Computed values

- K3VTe4 (space group I-43m): evGW@r2SCAN calculated smallest direct gap 2.604 eV
- monoclinic Sb₈SeS₅Te₆ (space group Pm, monoclinic): vdW-DF-cx calculated smallest direct gap 0.188 eV